{"compound": "isolated slab with 6 metal-atom layers built from bulk P21/c Hf0.5Zr0.5O2 in the (001) orientation", "system": "3 H2O adsorbed on each side of the slab per 27 Å² cell, alternating Hf and Zr cation planes", "method": "r2SCAN+rVV10", "remark": "not checked against measurements; some molecules are loosely bound and turn easily; sensitive to the arrangement of H", "mean bond length of H2O with 1 nearest-neighbour cation at the face of higher vacuum energy [Å]": 2.43, "mean Bader charge on H2O coordinated to 1 cation on the higher-vacuum-level side [e]": -0.02}